Task: estimate the rev-vdW-DF2 result for PbBeSSe (P63mc) (remark: doubtful: the gap is so narrow that the bands may be inverted).
Answer: electron effective mass m* 0.34 mₑ